Crystal; Symmetry; Case; Theory; Remark; Result; experiment
cadmium cyanamide (01-12) with a tantalum nitride (10-11) [P-62m] overlayer; -; -; r2SCAN+rVV10 with HSE06 band edges; this method failed a lab check: a barrier's change between two metals on one substrate; "ΦBn 1.78 eV; ΦBp 1.81 eV"; -
HfMoB2; No. 38; -; r2SCAN meta-GGA; -; volume per atom 11.4 A^3/atom; -
tungsten diselenide/WSi2N4 van der Waals heterostructure; -; -; r2SCAN+rVV10; -; "interface binding energy 19.4 meV/Å²; interlayer separation 3.41 angstrom; interfacial dipole shift 0.131 eV"; -
indium phosphide (110)/cadmium telluride (110) interface; -; -; r2SCAN+rVV10 with HSE06 band edges; -; "barrier height for holes going from the film to the substrate 0.107 eV; barrier height for electrons going from the substrate to the film 0.197 eV"; -
Zr3Te; I-4; partner: sapphire(0001), face: (1 1 0); a learned potential, on a structure that it relaxed and DFT didn't; -; work of adhesion Wad with α-Al₂O₃(0001) from a machine-learning potential (structure relaxed with that potential, not DFT) 1.39 J/m²; -
magnesium iodide (0001) covered by silver(110); -; -; r2SCAN+rVV10; this method failed a lab check: work of separation; work of separation per unit area 0.364 J/m²; -
zinc telluride (110)/cubic copper(I) iodide (110) interface; -; -; r2SCAN+rVV10 with HSE06 band edges; -; "barrier height for holes going from the film to the substrate 0.103 eV; barrier height for electrons going from the substrate to the film -0.419 eV"; -
Fm-3m NaCl(100) on R-3 La4Ti3O12(10-14); -; -; r2SCAN+rVV10 with HSE06 band edges; -; "barrier height for holes going from the film to the substrate -1.29 eV; barrier height for electrons going from the substrate to the film 0.903 eV"; -
ZrTi4N; No. 15; -; r2SCAN meta-GGA; -; "D_calc 5.14 g/cc; formation energy with respect to competing phases 54 meV per atom; E_coh 5.55 eV/atom; DOS at EF 0.60 per eV per atom"; -
rhombohedral alumina(0001)/thorium dioxide (111) interface; -; -; r2SCAN+rVV10 with HSE06 band edges; -; "barrier height for holes going from the film to the substrate 0.731 eV; barrier height for electrons going from the substrate to the film 2.90 eV"; -
lead telluride (111)/barium trisulfide (101) interface; -; -; r2SCAN+rVV10 with HSE06 band edges; -; "barrier height for holes going from the film to the substrate 1.21 eV; barrier height for electrons going from the substrate to the film -0.856 eV"; -
gallium arsenide/zinc selenide heterostructure on a (110) Ge substrate; -; -; HSE06+SOC; -; "barrier height for holes going from the first layer to the second layer 0.956 eV; calculated band gap Eg of the first layer 1.31 eV; calculated band gap Eg of the second layer 2.32 eV"; the interface of GaAs with ZnSe: valence band offset 0.96 eV (in size, (110) face, ZnSe grown on GaAs (110) at 300 C, XPS)
sodium chloride (100)/Cu2SiSe3(010) interface, fit 2; -; -; r2SCAN+rVV10 with HSE06 band edges; -; "barrier height for holes going from the film to the substrate -2.86 eV; barrier height for electrons going from the substrate to the film 2.41 eV"; -
cesium bromide (110) with a silver(110) overlayer, fit 2; -; -; r2SCAN+rVV10 with HSE06 band edges; this method failed a lab check: a barrier's change between two metals on one substrate; "ΦBn 2.36 eV; ΦBp 3.20 eV"; -
tin monoxide (001) covered by strontium hafnate (010); -; -; r2SCAN+rVV10; -; "work of separation per unit area 0.419 J/m²; shortest film–substrate distance 3.19 angstrom; interface dipole (ID) 0.0419 eV"; -
palladium(001)/zinc gallate (001) (spinel type); -; -; r2SCAN+rVV10; this method failed a lab check: a work of adhesion's change between two substrates; "interface separation energy 1.46 J/m²; adhesion work (no more than twice the surface energy of the metal) 1.46 J/m²; contact angle θ 108 degrees"; -
rhombohedral lanthanum aluminate (10-14) covered by PrCd(110); -; -; r2SCAN+rVV10; -; "shortest film–substrate distance 2.50 angstrom; interface dipole (ID) 0.651 eV"; -
rhenium electrode on a-HfO2; -; -; r2SCAN meta-GGA; a learned potential made the glass; "work function of the separated electrode 4.54 eV; rigid work of separation 2.77 J/m²"; -
barium zirconate (110)/cubic cadmium sulfide (110) interface; -; -; r2SCAN+rVV10 with HSE06 band edges; -; "barrier height for holes going from the film to the substrate -1.24 eV; barrier height for electrons going from the substrate to the film 1.33 eV"; -
palladium diarsenide (100) covered by molybdenum(100); -; -; r2SCAN+rVV10; -; "work of separation per unit area 3.74 J/m²; shortest film–substrate distance 2.50 angstrom; ΔΦ (film relative to the substrate) -0.969 eV"; -
V4N; No. 152; (01-11) face; r2SCAN meta-GGA; -; γ_surf 2.42 J/m²; -
AlInN2(010) [wurtzite (10-10)] covered by magnesium sulfide (100); -; -; r2SCAN+rVV10; -; "work of separation per unit area 1.09 J/m²; shortest film–substrate distance 2.13 angstrom; interface dipole (ID) 0.0370 eV"; -
lutetium orthovanadate (100) covered by SrIn2P2(0001); -; -; r2SCAN+rVV10; -; "work of separation per unit area 0.836 J/m²; shortest film–substrate distance 2.12 angstrom; interface dipole (ID) -1.02 eV"; -
Fm-3m Pt(110) on I41/amd HfSiO4(101), fit 2; -; -; r2SCAN+rVV10; -; "shortest film–substrate distance 2.11 angstrom; interface dipole (ID) 1.03 eV"; -
lithium arsenide (0001) covered by titanium nitride (100); -; -; r2SCAN+rVV10; -; "shortest film–substrate distance 1.91 angstrom; interface dipole (ID) 0.661 eV"; -
cadmium telluride (100) covered by barium sulfide (100); -; -; r2SCAN+rVV10; -; "work of separation per unit area 0.597 J/m²; shortest film–substrate distance 2.58 angstrom; interface dipole (ID) -1.55 eV"; -
rhenium(0001)/Ti-terminated lead titanate (100) (tetragonal perovskite type); -; -; r2SCAN+rVV10; -; interface spacing 2.14 angstrom; -
P42/mnm TaO2(100) on F-43m AlSb(111)A, fit 2; -; -; r2SCAN+rVV10 with HSE06 band edges; this method failed a lab check: a barrier's change between two metals on one substrate; "ΦBn 0.973 eV; ΦBp 0.581 eV"; -
beryllium sulfide (110) covered by Pd3S(001); -; -; r2SCAN+rVV10; this method failed a lab check: work of separation; work of separation per unit area 0.841 J/m²; -
sodium bromide (100) with a scandium antimonide (100) overlayer, fit 2; -; -; r2SCAN+rVV10 with HSE06 band edges; this method failed a lab check: a barrier's change between two metals on one substrate; "ΦBn 2.16 eV; ΦBp 3.17 eV"; -
indium monoselenide/ZnPS3 van der Waals heterostructure; -; -; r2SCAN+rVV10 with HSE06 band edges; this method failed a lab check: barrier for holes; barrier height for holes going from the bottom layer to the top layer -0.305 eV; -
boron phosphide (001) contacted by silver; -; -; r2SCAN with HSE06 band edges; "this method failed a lab check: a barrier's change between two contacts on one III–V crystal; this method failed a lab check: a barrier's change between two nitrides or other such compounds on Si or Ge"; "ΦBn 1.27 eV; ΦBp 0.680 eV"; -